Relaxed structures from a DFT study of interstitial Co at the 90° Shockley partial in Si (Fd-3m)

They can include metastable forms and reference structures, such as a clean host or a free molecule. Learned potentials proposed many of the starting structures, and made any amorphous part.

The defect in the dipole's cell (CoSi576, charge +1, net moment 2 μB), relaxed in r2SCAN:
577
Lattice="18.8433 -18.9121 -0.0004 21.0148 18.9121 -0.0003 0 0 15.3992" pbc="T T T"
Si 16.448 -12.997 0.034
Si 23.075 -12.998 0.041
Si 18.664 -12.21 0.032
Si 25.249 -12.164 0.04
Si 11.927 -9.853 0.027
Si 9.709 -5.788 0.043
Si 32.943 6.659 0.039
Si 26.25 9.071 0.012
Si 28.489 9.87 0.041
Si 15.172 12.161 0.031
Si 21.759 12.205 0.026
Si 17.346 12.988 0.028
Si 23.972 12.998 0.038
Si 20.994 -16.157 0.078
Si 16.544 -15.357 0.064
Si 7.476 -6.647 0.051
Si 9.701 -3.372 0.063
Si 31.773 -2.881 0.132
Si 5.072 -2.746 0.093
Si 37.93 -0.403 0.129
Si 2.462 0.397 0.137
Si 35.667 0.395 0.141
Si 35.345 2.753 0.07
Si 8.644 2.896 0.128
Si 30.711 3.386 0.082
Si 4.33 3.562 0.09
Si 30.708 5.804 0.055
Si 17.252 15.341 0.067
Si 23.878 15.358 0.071
Si 19.425 16.154 0.072
Si 4.728 -0.393 0.229
Si 9.096 0.619 0.525
Si 31.327 -0.604 0.555
Si 11.362 0.627 1.424
Si 29.072 -0.614 1.498
Si 15.74 -0.401 1.707
Si 26.438 -3.59 1.842
Si 13.15 -3.477 1.827
Si 19.9 -3.547 1.848
Si 28.652 -2.897 1.837
Si 15.45 -2.746 1.829
Si 22.137 -2.741 1.849
Si 22.417 -0.392 1.797
Si 18 0.389 1.784
Si 24.681 0.403 1.76
Si 18.275 2.738 1.832
Si 11.772 2.909 1.789
Si 13.986 3.595 1.812
Si 15.294 -9.841 1.925
Si 21.945 -9.848 1.923
Si 28.519 -9.802 1.879
Si 17.526 -9.059 1.918
Si 24.142 -9.041 1.918
Si 30.742 -6.792 1.881
Si 17.56 -6.696 1.882
Si 24.165 -6.698 1.885
Si 13.087 -5.857 1.879
Si 19.793 -5.906 1.881
Si 26.371 -5.928 1.868
Si 24.966 2.751 1.851
Si 20.509 3.542 1.851
Si 27.265 3.494 1.858
Si 14.047 5.935 1.855
Si 20.625 5.898 1.879
Si 27.332 5.874 1.899
Si 16.256 6.694 1.871
Si 22.853 6.7 1.893
Si 9.682 6.795 1.868
Si 16.283 9.036 1.906
Si 22.896 9.062 1.921
Si 11.903 9.804 1.88
Si 18.48 9.838 1.913
Si 25.124 9.855 1.935
Si 18.453 12.191 1.941
Si 17.695 -16.145 1.993
Si 19.891 -15.351 2
Si 13.09 -13.015 1.968
Si 19.784 -12.996 1.962
Si 15.318 -12.212 1.956
Si 21.982 -12.201 1.961
Si 10.815 -9.025 1.955
Si 10.829 -6.621 1.958
Si 32.924 -5.994 1.965
Si 6.319 -5.877 1.976
Si 32.876 -3.663 2.025
Si 6.25 -3.508 2.008
Si 35.005 -2.773 2.001
Si 8.472 -2.648 2.022
Si 39.04 0.409 2.03
Si 31.962 2.66 2.034
Si 5.43 2.767 2.026
Si 34.182 3.525 1.993
Si 7.56 3.659 2.038
Si 7.502 5.99 1.971
Si 29.591 6.637 1.968
Si 29.608 9.042 1.962
Si 25.109 12.224 1.961
Si 20.648 12.993 1.954
Si 20.551 15.348 1.984
Si 22.744 16.149 2.001
Si 1.426 -0.403 2.066
Si 34.643 -0.423 2.113
Si 5.805 0.421 2.18
Si 8.086 -0.311 2.377
Si 32.376 0.326 2.395
Si 12.37 -0.307 3.423
Si 28.083 0.353 3.491
Si 14.661 0.401 3.603
Si 12.026 -2.649 3.743
Si 19.093 -0.406 3.712
Si 25.787 -0.396 3.655
Si 21.356 0.401 3.731
Si 14.99 2.745 3.729
Si 10.768 3.758 3.739
Si 18.641 -9.842 3.848
Si 25.227 -9.824 3.848
Si 14.171 -9.049 3.847
Si 20.857 -9.049 3.844
Si 27.425 -9.048 3.807
Si 14.2 -6.668 3.809
Si 20.89 -6.691 3.81
Si 27.434 -6.727 3.795
Si 29.654 -6.048 3.798
Si 16.455 -5.905 3.802
Si 23.106 -5.887 3.806
Si 29.68 -3.741 3.777
Si 16.555 -3.543 3.761
Si 23.213 -3.53 3.775
Si 18.818 -2.755 3.768
Si 25.44 -2.738 3.76
Si 28.406 2.691 3.778
Si 21.604 2.753 3.769
Si 17.211 3.534 3.758
Si 23.862 3.545 3.778
Si 17.318 5.89 3.794
Si 23.965 5.909 3.811
Si 10.774 6.064 3.783
Si 12.992 6.744 3.786
Si 19.535 6.686 3.803
Si 26.215 6.684 3.823
Si 19.576 9.04 3.831
Si 12.998 9.068 3.812
Si 15.203 9.819 3.837
Si 21.786 9.844 3.847
Si 21.005 -16.151 3.935
Si 16.567 -15.345 3.917
Si 16.461 -12.986 3.885
Si 23.081 -12.991 3.894
Si 18.675 -12.201 3.883
Si 25.254 -12.158 3.891
Si 11.932 -9.845 3.878
Si 7.474 -6.645 3.895
Si 9.707 -5.786 3.894
Si 9.697 -3.371 3.914
Si 5.076 -2.746 3.944
Si 35.373 2.762 3.918
Si 30.74 3.395 3.925
Si 4.338 3.569 3.944
Si 30.721 5.812 3.902
Si 32.954 6.669 3.891
Si 26.251 9.065 3.854
Si 28.488 9.872 3.878
Si 15.187 12.149 3.875
Si 21.764 12.203 3.874
Si 17.361 12.977 3.871
Si 23.975 12.998 3.889
Si 17.28 15.328 3.901
Si 23.884 15.356 3.921
Si 19.449 16.149 3.915
Si 31.827 -2.917 3.982
Si 38.01 -0.402 3.963
Si 2.508 0.407 3.994
Si 35.777 0.413 3.956
Si 8.64 2.898 3.978
Si 4.755 -0.39 4.085
Si 31.436 -0.647 4.435
Si 9.083 0.619 4.376
Si 29.146 -0.633 5.307
Si 11.352 0.625 5.275
Si 15.742 -0.401 5.55
Si 18.004 0.389 5.62
Si 24.735 0.4 5.617
Si 11.768 2.907 5.638
Si 28.522 -9.79 5.731
Si 30.743 -6.76 5.744
Si 17.564 -6.692 5.732
Si 24.173 -6.692 5.736
Si 13.086 -5.857 5.73
Si 19.799 -5.902 5.73
Si 26.382 -5.923 5.718
Si 26.445 -3.588 5.693
Si 13.149 -3.476 5.676
Si 19.91 -3.543 5.696
Si 28.665 -2.894 5.681
Si 15.449 -2.746 5.677
Si 22.151 -2.737 5.697
Si 22.452 -0.391 5.65
Si 18.28 2.738 5.678
Si 24.969 2.752 5.697
Si 20.516 3.544 5.694
Si 27.256 3.501 5.698
Si 13.983 3.592 5.661
Si 14.047 5.93 5.702
Si 20.627 5.902 5.726
Si 27.329 5.879 5.743
Si 16.254 6.696 5.724
Si 22.858 6.697 5.738
Si 9.684 6.803 5.721
Si 11.901 9.828 5.739
Si 13.104 -13.004 5.818
Si 19.786 -12.994 5.816
Si 15.328 -12.204 5.807
Si 21.984 -12.198 5.814
Si 15.299 -9.835 5.776
Si 21.949 -9.844 5.775
Si 17.53 -9.055 5.768
Si 10.813 -9.023 5.804
Si 24.147 -9.036 5.769
Si 10.828 -6.619 5.808
Si 32.946 -6.02 5.814
Si 6.319 -5.882 5.827
Si 35.045 -2.793 5.832
Si 34.209 3.538 5.843
Si 7.506 5.996 5.824
Si 29.58 6.66 5.797
Si 16.282 9.039 5.762
Si 22.898 9.059 5.769
Si 29.602 9.056 5.801
Si 18.486 9.824 5.758
Si 25.127 9.85 5.782
Si 18.465 12.17 5.782
Si 25.109 12.22 5.812
Si 20.654 12.987 5.804
Si 20.563 15.342 5.832
Si 17.695 -16.146 5.852
Si 19.892 -15.348 5.856
Si 32.924 -3.7 5.868
Si 6.248 -3.511 5.861
Si 8.468 -2.648 5.875
Si 1.46 -0.401 5.911
Si 34.79 -0.427 5.889
Si 39.091 0.415 5.87
Si 31.991 2.697 5.881
Si 5.435 2.77 5.881
Si 7.564 3.663 5.891
Si 22.753 16.148 5.85
Si 5.804 0.423 6.047
Si 8.083 -0.311 6.237
Si 32.572 0.397 6.208
Co 30.603 -0.769 7.204
Si 12.371 -0.307 7.27
Si 28.198 0.342 7.423
Si 14.665 0.401 7.449
Si 19.083 -0.406 7.549
Si 25.848 -0.417 7.512
Si 16.553 -3.545 7.608
Si 23.218 -3.531 7.625
Si 18.814 -2.757 7.612
Si 25.452 -2.747 7.619
Si 12.026 -2.649 7.592
Si 21.339 0.403 7.558
Si 14.992 2.745 7.577
Si 28.392 2.703 7.613
Si 21.603 2.754 7.615
Si 17.215 3.532 7.605
Si 23.862 3.547 7.624
Si 10.769 3.756 7.589
Si 17.32 5.888 7.644
Si 10.776 6.061 7.631
Si 12.995 6.737 7.632
Si 16.45 -12.999 7.739
Si 23.086 -12.985 7.745
Si 18.666 -12.208 7.736
Si 25.26 -12.145 7.742
Si 11.929 -9.848 7.728
Si 18.636 -9.848 7.699
Si 25.24 -9.806 7.699
Si 14.167 -9.053 7.696
Si 20.853 -9.052 7.694
Si 27.44 -9.017 7.659
Si 14.198 -6.672 7.659
Si 20.889 -6.693 7.659
Si 27.457 -6.684 7.652
Si 7.474 -6.649 7.748
Si 29.677 -5.96 7.662
Si 16.452 -5.908 7.65
Si 23.107 -5.888 7.656
Si 9.706 -5.787 7.744
Si 29.699 -3.611 7.676
Si 30.683 3.456 7.728
Si 30.7 5.85 7.725
Si 23.965 5.91 7.659
Si 19.536 6.688 7.655
Si 26.216 6.684 7.673
Si 32.942 6.665 7.734
Si 19.574 9.044 7.687
Si 13.001 9.058 7.655
Si 26.251 9.063 7.704
Si 15.201 9.822 7.696
Si 21.787 9.843 7.698
Si 28.489 9.867 7.731
Si 15.183 12.155 7.746
Si 21.762 12.201 7.729
Si 17.373 12.941 7.71
Si 23.973 12.997 7.741
Si 17.304 15.276 7.727
Si 21.006 -16.152 7.789
Si 16.546 -15.359 7.777
Si 9.697 -3.371 7.765
Si 31.904 -2.841 7.789
Si 5.072 -2.747 7.799
Si 38.075 -0.409 7.795
Si 35.872 0.394 7.765
Si 35.351 2.726 7.781
Si 8.643 2.896 7.829
Si 4.34 3.572 7.796
Si 23.879 15.356 7.777
Si 19.459 16.138 7.762
Si 4.739 -0.392 7.949
Si 2.483 0.402 7.87
Si 9.089 0.618 8.229
Si 32.55 -0.579 8.469
Si 11.358 0.625 9.125
Si 15.743 -0.401 9.398
Si 24.689 0.399 9.431
Si 19.897 -3.553 9.54
Si 13.15 -3.477 9.525
Si 15.45 -2.746 9.525
Si 22.135 -2.744 9.539
Si 34.728 -0.599 9.524
Si 28.942 -0.454 9.496
Si 22.419 -0.395 9.471
Si 18.006 0.388 9.466
Si 18.281 2.737 9.526
Si 24.962 2.748 9.543
Si 11.772 2.907 9.488
Si 20.516 3.542 9.542
Si 13.986 3.592 9.51
Si 15.27 -9.876 9.624
Si 21.949 -9.844 9.623
Si 28.52 -9.797 9.578
Si 17.507 -9.081 9.617
Si 24.147 -9.031 9.619
Si 30.738 -6.781 9.58
Si 17.55 -6.711 9.58
Si 24.175 -6.684 9.587
Si 13.085 -5.858 9.579
Si 19.785 -5.915 9.577
Si 26.385 -5.902 9.576
Si 26.465 -3.557 9.563
Si 28.68 -2.81 9.604
Si 27.254 3.494 9.559
Si 14.049 5.931 9.551
Si 20.628 5.9 9.576
Si 27.327 5.874 9.596
Si 16.257 6.693 9.574
Si 22.858 6.697 9.588
Si 9.683 6.798 9.567
Si 16.283 9.036 9.615
Si 22.898 9.059 9.62
Si 11.901 9.811 9.574
Si 18.482 9.835 9.618
Si 25.127 9.85 9.633
Si 17.689 -16.155 9.702
Si 19.886 -15.354 9.705
Si 19.782 -12.999 9.665
Si 15.271 -12.263 9.653
Si 21.981 -12.199 9.663
Si 10.811 -9.026 9.654
Si 10.827 -6.621 9.657
Si 32.917 -5.987 9.675
Si 6.319 -5.884 9.678
Si 6.248 -3.512 9.713
Si 35.077 -2.901 9.667
Si 8.469 -2.649 9.726
Si 31.712 2.675 9.722
Si 5.435 2.767 9.731
Si 34.061 3.397 9.681
Si 7.564 3.66 9.741
Si 34.044 5.813 9.659
Si 7.505 5.992 9.672
Si 29.582 6.645 9.662
Si 29.602 9.046 9.658
Si 18.454 12.186 9.653
Si 25.109 12.219 9.662
Si 20.649 12.988 9.66
Si 20.549 15.342 9.694
Si 22.74 16.146 9.709
Si 32.884 -3.65 9.758
Si 1.415 -0.407 9.793
Si 39.02 0.398 9.77
Si 5.805 0.421 9.899
Si 31.111 0.376 10.004
Si 8.085 -0.312 10.088
Si 12.375 -0.307 11.121
Si 14.669 0.4 11.299
Si 12.028 -2.649 11.442
Si 19.084 -0.408 11.396
Si 25.602 -0.4 11.416
Si 21.34 0.401 11.407
Si 27.813 0.375 11.369
Si 14.994 2.744 11.427
Si 10.77 3.757 11.438
Si 18.624 -9.862 11.545
Si 25.222 -9.829 11.547
Si 14.162 -9.06 11.544
Si 20.841 -9.065 11.541
Si 27.42 -9.054 11.506
Si 14.196 -6.677 11.506
Si 20.874 -6.706 11.507
Si 27.423 -6.735 11.499
Si 29.642 -6.061 11.5
Si 16.45 -5.911 11.499
Si 23.088 -5.901 11.505
Si 29.658 -3.757 11.506
Si 16.552 -3.547 11.456
Si 23.183 -3.547 11.474
Si 18.814 -2.759 11.461
Si 25.398 -2.754 11.473
Si 28.313 2.699 11.525
Si 21.601 2.752 11.465
Si 17.217 3.53 11.455
Si 23.859 3.546 11.474
Si 17.322 5.886 11.494
Si 23.964 5.909 11.509
Si 10.776 6.062 11.48
Si 12.994 6.739 11.479
Si 19.537 6.687 11.505
Si 26.215 6.684 11.526
Si 19.575 9.044 11.539
Si 12.998 9.061 11.502
Si 15.196 9.826 11.541
Si 21.787 9.843 11.549
Si 21.001 -16.157 11.637
Si 16.506 -15.386 11.605
Si 16.426 -13.021 11.58
Si 23.078 -12.996 11.593
Si 18.647 -12.225 11.579
Si 25.251 -12.162 11.59
Si 11.924 -9.861 11.573
Si 7.475 -6.651 11.598
Si 9.707 -5.788 11.594
Si 9.699 -3.372 11.614
Si 5.071 -2.749 11.649
Si 37.833 -0.421 11.632
Si 35.492 0.337 11.606
Si 35.292 2.71 11.599
Si 4.335 3.565 11.644
Si 30.68 5.835 11.62
Si 32.929 6.646 11.588
Si 26.251 9.063 11.555
Si 28.49 9.864 11.585
Si 15.17 12.16 11.592
Si 21.76 12.202 11.582
Si 17.35 12.966 11.588
Si 23.973 12.995 11.592
Si 17.269 15.311 11.643
Si 23.877 15.354 11.627
Si 19.427 16.15 11.618
Si 31.771 -2.856 11.69
Si 2.482 0.399 11.72
Si 8.644 2.896 11.678
Si 30.639 3.438 11.667
Si 4.74 -0.394 11.799
Si 9.093 0.618 12.077
Si 31.166 -0.615 12.155
Si 11.361 0.626 12.974
Si 28.957 -0.652 13.103
Si 15.747 -0.401 13.249
Si 18.011 0.386 13.319
Si 24.587 0.419 13.349
Si 11.772 2.908 13.337
Si 28.517 -9.801 13.428
Si 30.735 -6.794 13.433
Si 17.555 -6.702 13.43
Si 24.148 -6.714 13.435
Si 26.351 -5.951 13.42
Si 13.087 -5.86 13.427
Si 19.787 -5.911 13.428
Si 19.892 -3.552 13.395
Si 26.398 -3.62 13.399
Si 13.152 -3.478 13.374
Si 28.601 -2.939 13.396
Si 15.452 -2.747 13.376
Si 22.125 -2.745 13.398
Si 22.357 -0.392 13.361
Si 18.282 2.735 13.377
Si 24.932 2.761 13.415
Si 20.517 3.54 13.394
Si 27.218 3.523 13.443
Si 13.987 3.592 13.359
Si 14.049 5.931 13.4
Si 20.628 5.898 13.427
Si 16.256 6.694 13.422
Si 22.859 6.695 13.439
Si 9.682 6.795 13.417
Si 11.901 9.803 13.43
Si 17.662 -16.16 13.536
Si 19.867 -15.364 13.546
Si 13.08 -13.028 13.513
Si 19.768 -13.009 13.51
Si 15.306 -12.221 13.503
Si 21.968 -12.212 13.509
Si 21.934 -9.859 13.471
Si 15.288 -9.849 13.473
Si 17.52 -9.066 13.466
Si 24.13 -9.054 13.467
Si 10.812 -9.03 13.503
Si 10.829 -6.624 13.505
Si 32.911 -5.984 13.518
Si 6.321 -5.884 13.528
Si 34.159 3.51 13.536
Si 27.313 5.893 13.463
Si 7.504 5.99 13.521
Si 29.572 6.655 13.534
Si 16.281 9.038 13.46
Si 22.899 9.058 13.47
Si 29.6 9.052 13.518
Si 18.48 9.834 13.468
Si 25.128 9.849 13.484
Si 18.45 12.185 13.505
Si 25.11 12.218 13.512
Si 20.641 12.997 13.507
Si 20.54 15.355 13.542
Si 32.853 -3.65 13.59
Si 6.25 -3.513 13.56
Si 34.984 -2.776 13.554
Si 8.471 -2.65 13.574
Si 1.365 -0.409 13.606
Si 38.94 0.388 13.565
Si 31.928 2.678 13.58
Si 5.436 2.766 13.578
Si 7.564 3.659 13.589
Si 22.734 16.149 13.553
Si 34.559 -0.436 13.652
Si 5.811 0.421 13.743
Si 8.09 -0.312 13.935
Si 32.291 0.342 13.932
Si 12.378 -0.307 14.97
Si 28.006 0.319 15.071
Si 14.672 0.401 15.15
Si 25.723 -0.403 15.206
Si 27.422 -6.738 15.346
Si 29.641 -6.058 15.349
Si 29.645 -3.754 15.332
Si 16.55 -3.546 15.31
Si 23.193 -3.54 15.326
Si 18.81 -2.759 15.318
Si 25.412 -2.749 15.315
Si 12.03 -2.649 15.291
Si 19.065 -0.407 15.266
Si 21.31 0.405 15.29
Si 14.992 2.746 15.278
Si 28.378 2.665 15.326
Si 21.591 2.754 15.326
Si 17.216 3.53 15.305
Si 23.846 3.555 15.342
Si 10.77 3.756 15.288
Si 17.321 5.886 15.342
Si 10.776 6.061 15.33
Si 12.995 6.736 15.332
Si 18.633 -9.85 15.396
Si 25.22 -9.831 15.396
Si 14.167 -9.055 15.395
Si 20.848 -9.057 15.392
Si 27.418 -9.057 15.356
Si 14.197 -6.673 15.358
Si 20.879 -6.699 15.359
Si 16.452 -5.909 15.35
Si 23.093 -5.896 15.356
Si 23.959 5.916 15.368
Si 19.536 6.685 15.355
Si 26.208 6.695 15.387
Si 19.574 9.042 15.387
Si 13.001 9.055 15.355
Si 15.198 9.827 15.388
Si 21.786 9.844 15.396
